Crystal	Space group	System	Method	Remark	Result
HfZrO4	Pc	Mg on Hf's site, net spin 1 μB at charge -1 and 0 μB at charge -2	HISS	one charge is never the lowest (negative U); the host also self-traps holes; such values missed their lab check	vertical emission energy if radiative (hole capture at charge -2) 0.15 eV; vertical photoionization energy (hole release from charge -1) 3.25 eV
baddeleyite (ZrO2)	-	Te(O), 3-fold Zr-coordinated O site, mean distance 2.09 Å, total magnetic moment 0 μB for q = +2 and 1 μB for q = +1, metastable configuration for q = +1	DFT-HSE06	it has rearranged away from the named sites; one charge is never the lowest (negative U); such energies were too low in their lab check	vertical emission energy if radiative (electron capture at charge +2) 0.41 eV; vertical photoionization energy (electron release from charge +1) 3.46 eV
diamond cubic Si	-	Au(Si)–H(i) center, spin-polarized, total moment 1 μB at charge state +1 and 2 μB at charge state 0	DFT-HSE06	the spin is unsure; such energies were too low in their lab check	vertical emission energy if radiative (electron capture at charge +1) 0.82 eV; vertical photoionization energy (electron release from charge 0) 1.00 eV; vertical emission energy if radiative (hole capture at charge 0) 0.14 eV; vertical photoionization energy (hole release from charge +1) 0.32 eV
alpha-Ge	-	vanadium interstitial, spin-polarized, total moment 3 μB at charge state +2 and 4 μB at charge state +1	DD-r²SCAN	such values missed their lab check	vertical emission energy if radiative (electron capture at charge +2) 0.40 eV; vertical photoionization energy (electron release from charge +1) 0.43 eV; vertical emission energy if radiative (hole capture at charge +1) 0.27 eV; vertical photoionization energy (hole release from charge +2) 0.30 eV
4H-SiC	-	Si(i), spin-polarized, total moment 1 μB at charge state +1 and 0 μB at charge state 0	DFT-HSE06	a lower state was found; one charge is never the lowest (negative U); such energies were too low in their lab check	vertical emission energy if radiative (electron capture at charge +1) 0.91 eV; vertical photoionization energy (electron release from charge 0) 1.72 eV; vertical emission energy if radiative (hole capture at charge 0) 1.42 eV; vertical photoionization energy (hole release from charge +1) 2.23 eV
sinoite (Si2N2O)	-	V(Si), total magnetic moment 1 μB for q = -1 and 0 μB for q = -2, metastable configuration at q = -2	HISS	one charge is never the lowest (negative U); such values missed their lab check	vertical emission energy if radiative (electron capture at charge -1) 3.09 eV; vertical photoionization energy (electron release from charge -2) 5.52 eV; vertical emission energy if radiative (hole capture at charge -2) 1.91 eV; vertical photoionization energy (hole release from charge -1) 4.34 eV
beta-Si3N4	P63/m	interstitial Fe, net spin 2 μB at charge 0 and 3 μB at charge -1, in a metastable form at charge 0	DD-r²SCAN	a lower electronic state was found; such values missed their lab check	vertical emission energy if radiative (electron capture at charge 0) 2.71 eV; vertical photoionization energy (electron release from charge -1) 4.72 eV; vertical emission energy if radiative (hole capture at charge -1) 2.23 eV; vertical photoionization energy (hole release from charge 0) 4.24 eV
C	Fd-3m	F on C's site, net spin 1 μB at charge +2 and 0 μB at charge +1	HISS	may be a broken-symmetry spin state; such values missed their lab check	vertical emission energy if radiative (electron capture at charge +2) 5.46 eV; vertical photoionization energy (hole release from charge +2) 0.56 eV
monoclinic HfO2	P21/c, no. 14	Nb(Hf)–V(O) center, 4-coordinate O site, mean O–Hf bond length 2.20 Å, spin-only moments 1 μB (charge 0) and 2 μB (charge -1)	DD-r²SCAN	the host also self-traps holes; such values missed their lab check	vertical emission energy if radiative (hole capture at charge -1) 4.15 eV; vertical photoionization energy (hole release from charge 0) 5.80 eV
hexagonal La2O3	-	Mn(La), total magnetic moment 3 μB for q = +1 and 4 μB for q = 0, metastable configuration at q = 0	DFT-HSE06	one charge is never the lowest (negative U); the host also self-traps holes; such energies were too low in their lab check	vertical emission energy if radiative (hole capture at charge 0) 0.21 eV; vertical photoionization energy (hole release from charge +1) 3.33 eV
corundum (Al2O3)	-	Hf(Al), spin-polarized, total moment 0 μB at charge state +1 and 1 μB at charge state 0	DD-r²SCAN	such values missed their lab check	vertical emission energy if radiative (electron capture at charge +1) 1.19 eV; vertical photoionization energy (electron release from charge 0) 3.52 eV; vertical emission energy if radiative (hole capture at charge 0) 6.63 eV; vertical photoionization energy (hole release from charge +1) 8.96 eV
wurtzite GaN	P63mc	Cd on Ga's site next to a vacancy of N, net spin 1 μB at charge +1 and 0 μB at charge 0	DD-r²SCAN	one charge is never the lowest (negative U); such values missed their lab check	vertical emission energy if radiative (electron capture at charge +1) 1.97 eV; vertical photoionization energy (electron release from charge 0) 3.57 eV; vertical emission energy if radiative (hole capture at charge 0) 0.12 eV; vertical photoionization energy (hole release from charge +1) 1.72 eV
β-Ga2O3	C2/m	Li on Ga's site, on the Ga site with 4 O neighbours at a mean 1.84 Å, net spin 1 μB at charge -1 and 0 μB at charge -2, in a metastable form at charge -2	DD-r²SCAN	the host also self-traps holes; such values missed their lab check	vertical emission energy if radiative (hole capture at charge -2) 1.25 eV; vertical photoionization energy (hole release from charge -1) 4.10 eV
bixbyite In2O3	Ia-3	vanadium (V, which isn't a vacancy) on In's site, on the In site with 6 O neighbours at a mean 2.19 Å, net spin 0 μB at charge +2 and 1 μB at charge +1	HISS	such values missed their lab check	vertical emission energy if radiative (electron capture at charge +2) 0.62 eV; vertical photoionization energy (electron release from charge +1) 3.14 eV
zinc-blende Si0.5Ge0.5	F-43m, no. 216	Cr(Si), atomically ordered alloy, net magnetization 2 μB/cell (q = 0), 3 μB/cell (q = -1)	DFT-r2SCAN	may be a broken-symmetry spin state; such energies were too low in their lab check	vertical emission energy if radiative (electron capture at charge 0) 0.14 eV; vertical photoionization energy (electron release from charge -1) 0.32 eV; vertical emission energy if radiative (hole capture at charge -1) 0.46 eV; vertical photoionization energy (hole release from charge 0) 0.64 eV
α-quartz SiO2	P3221, no. 154	Al(Si), spin-polarized, total moment 1 μB at charge state 0 and 0 μB at charge state -1	HISS	such values missed their lab check	vertical emission energy if radiative (electron capture at charge 0) 5.29 eV; vertical photoionization energy (electron release from charge -1) 8.28 eV; vertical emission energy if radiative (hole capture at charge -1) 0.69 eV; vertical photoionization energy (hole release from charge 0) 3.68 eV
wurtzite AlN	P63mc, no. 186	Si(N), spin-polarized, total moment 3 μB at charge state +2 and 2 μB at charge state +1	HISS	the spin is unsure; such values missed their lab check	vertical emission energy if radiative (electron capture at charge +2) 3.72 eV; vertical photoionization energy (electron release from charge +1) 5.32 eV; vertical emission energy if radiative (hole capture at charge +1) 1.30 eV; vertical photoionization energy (hole release from charge +2) 2.90 eV
zinc-blende GaAs	F-43m	Re on Ga's site, net spin 1 μB at charge +1 and 0 μB at charge 0	HISS	such values missed their lab check	vertical emission energy if radiative (electron capture at charge +1) 1.26 eV; vertical photoionization energy (electron release from charge 0) 1.42 eV; vertical emission energy if radiative (hole capture at charge 0) 0.30 eV; vertical photoionization energy (hole release from charge +1) 0.46 eV